Computed values

crystal & case & method & remark & result \\
\hline
amorphous mixed oxide of indium, gallium and zinc in the atomic proportions 4:1:1 & O atom (bonded to 3 In; 3.13 Å from the defect) at interstitial H (charge -1; as H on metal; nearest metals Ga at 1.6 Å, In at 2.8 Å, In at 3.1 Å, In at 3.3 Å and Ga at 3.3 Å) & r2SCAN & such values missed their lab check; a learned potential made the glass; usually not the lowest form at this charge; the sign means little, as η is near 1 & quadrupole coupling C_Q of ¹⁷O 5.26 MHz; field-gradient asymmetry η 0.90 \\
amorphous In-Ga-Zn oxide (In:Ga:Zn = 2:1:2) & O atom (bonded to 1 In, 1 Ga and 1 Zn; to 1 Ga and 2 Zn without the defect; 2.45 Å from the defect) at interstitial H (charge +1; as a hydroxyl; nearest metals Ga at 2.5 Å, Ga at 2.5 Å, Zn at 2.6 Å, In at 2.7 Å and In at 2.7 Å) & HSE06 on r2SCAN geometries & such values missed their lab check; a learned potential made the glass; includes a lasting rearrangement of the glass & quadrupole coupling C_Q of ¹⁷O 4.58 MHz \\
amorphous In-Ga-Zn oxide (In:Ga:Zn = 1:4:1) & O atom (bonded to 2 Ga and 2 Zn; 2.56 Å from the defect) at interstitial H (charge -1; as a hydroxyl; nearest metals Ga at 2.3 Å, Ga at 2.4 Å, Ga at 2.6 Å, Ga at 2.7 Å and Ga at 2.8 Å) & r2SCAN & such values missed their lab check; a learned potential made the glass; metals trap two of the electrons, and in HSE06 such forms are almost never as stable as charge +1; includes a lasting rearrangement of the glass & quadrupole coupling C_Q of ¹⁷O -5.06 MHz; field-gradient asymmetry η 0.48 \\
a-In-Ga-O (cation ratio In:Ga = 1:5) & O atom (bonded to 3 Ga; 2.04 Å from the defect) at an O vacancy with two H 4.0 and 5.8 Å away (charge +2; as one H on metal and a hydroxyl; the missing O was bonded to 3 Ga; the metals nearest to the vacant site are Ga at 2.1 Å, Ga at 2.2 Å, Ga at 2.6 Å, Ga at 2.8 Å and Ga at 3.0 Å) & LAK on r2SCAN geometries & such values missed their lab check; a learned potential made the glass; includes a lasting rearrangement of the glass & quadrupole coupling C_Q of ¹⁷O 4.54 MHz \\
am-Ga$_{2}$O$_{3}$ & O atom (bonded to 2 Ga; to 3 Ga without the defect; 3.97 Å from the defect) at interstitial H (charge -1; as a hydroxyl; nearest metals Ga at 2.4 Å, Ga at 2.6 Å, Ga at 2.6 Å, Ga at 2.7 Å and Ga at 2.8 Å) & LAK on r2SCAN geometries & such values missed their lab check; a learned potential made the glass; metals trap two of the electrons; includes a lasting rearrangement of the glass & quadrupole coupling C_Q of ¹⁷O -4.32 MHz \\
amorphous mixed oxide of indium, gallium and zinc in the atomic proportions 2:1:3 & O atom (of a hydroxyl; neighbours Zn at 1.97 Å (which has 4 O), Zn at 1.97 Å (4 O), Zn at 2.10 Å (4 O); H at 0.986 Å; 0.99 Å from the defect) at interstitial H (charge +1; as a hydroxyl; nearest metals Zn at 2.4 Å, Zn at 2.5 Å, Zn at 2.6 Å, Ga at 2.9 Å and Zn at 3.2 Å) & r2SCAN & such values missed their lab check; a learned potential made the glass; includes a lasting rearrangement of the glass & quadrupole coupling C_Q of ¹⁷O -5.07 MHz; field-gradient asymmetry η 0.51 \\
a-In-Zn-O (cation ratio In:Zn = 1:5) & O atom (bonded to 4 Zn; 3.38 Å from the defect) at interstitial H (charge +1; as a hydroxyl; nearest metals Zn at 2.3 Å, Zn at 2.4 Å, In at 2.5 Å, In at 2.7 Å and Zn at 2.9 Å) & r2SCAN & such values missed their lab check; a learned potential made the glass & quadrupole coupling C_Q of ¹⁷O -1.71 MHz; field-gradient asymmetry η 0.52 \\
a-Ga-Zn-O (cation ratio Ga:Zn = 1:5) & O atom (neighbours Ga at 1.83 Å (which has 4 O), Zn at 2.04 Å (4 O), Zn at 2.08 Å (4 O), Zn at 2.23 Å (5 O); 3.88 Å from the defect) at an O vacancy (charge +2; the missing O was bonded to 4 Zn; nearest metals Zn at 1.6 Å, Zn at 1.9 Å, Zn at 2.2 Å, Zn at 2.5 Å and Zn at 3.1 Å) & r2SCAN & such values missed their lab check; a learned potential made the glass; includes a lasting rearrangement of the glass; the sign means little, as η is near 1 & quadrupole coupling C_Q of ¹⁷O 2.80 MHz; field-gradient asymmetry η 0.94 \\
a-Ga-Zn-O (cation ratio Ga:Zn = 5:1) & O atom (bonded to 3 Ga; 3.02 Å from the defect) (the higher in coupling of 2 such) at an O vacancy with one H 2.0 Å away (charge -1; as H on metal; the missing O was bonded to 3 Ga; the metals nearest to the vacant site are Ga at 1.2 Å, Ga at 1.5 Å, Ga at 2.9 Å, Ga at 3.3 Å and Ga at 3.5 Å) & r2SCAN & such values missed their lab check; a learned potential made the glass; metals trap two of the electrons; includes a lasting rearrangement of the glass & quadrupole coupling C_Q of ¹⁷O 6.11 MHz; field-gradient asymmetry η 0.15 \\
amorphous Ga-Zn oxide (Ga:Zn = 1:2) & O atom (bonded to 3 Ga at 1.84 to 1.96 Å), defect-free, quenched sample 4 & r2SCAN & such values missed their lab check; a learned potential made the glass & quadrupole coupling C_Q of ¹⁷O 3.95 MHz; field-gradient asymmetry η 0.35 \\
amorphous mixed oxide of indium, gallium and zinc in the atomic proportions 2:3:1 & O atom (bonded to 3 In and 1 Ga; 2.79 Å from the defect) at an O vacancy with one H 3.4 Å away (charge -1; as H on metal; the missing O was bonded to 2 In, 1 Ga and 1 Zn; the metals nearest to the vacant site are In at 1.5 Å, In at 1.8 Å, In at 2.6 Å, In at 2.8 Å and Ga at 3.4 Å) & r2SCAN & such values missed their lab check; a learned potential made the glass; metals trap two of the electrons, and in HSE06 such forms are almost never as stable as charge +1 & quadrupole coupling C_Q of ¹⁷O -3.52 MHz; field-gradient asymmetry η 0.70 \\
a-In-Ga-O (cation ratio In:Ga = 2:1) & O atom (bonded to 1 In and 2 Ga; 2.62 Å from the defect) at an O vacancy holding two H (charge 0; as two H on metals; the missing O was bonded to 1 In and 2 Ga; nearest metals Ga at 2.0 Å, Ga at 2.1 Å, In at 2.4 Å, In at 2.9 Å and Ga at 3.6 Å) & LAK on r2SCAN geometries & such values missed their lab check; a learned potential made the glass & quadrupole coupling C_Q of ¹⁷O 5.57 MHz \\